When TaCo₄Ti₅ (P4/mmm, No. 123) is calculated with DFT-r2SCAN, the lattice constant a is 2.985 Å. When Mo₂FeB₂ (P4/mbm, No. 127) (+2.4% equibiaxial strain in (110)) is calculated with DFT-r2SCAN, the reflectance at 589 nm is 55.93 %, the refractive index at 589 nm is 3.348 and the refractive index at 193 nm is 1.845. When GeTi₂C₂Sn (I-4m2, No. 119) (with the lattice vectors of GeSi₂C₂Sn) is calculated with DFT-r2SCAN, the density of states within about 0.2 eV of the Fermi level is 0.221 states/eV per atom. When Li₂GaAlO₄ (Pmn2₁, No. 31) is calculated with DFT-PBEsol, the mean electron mass is 0.42 electron masses.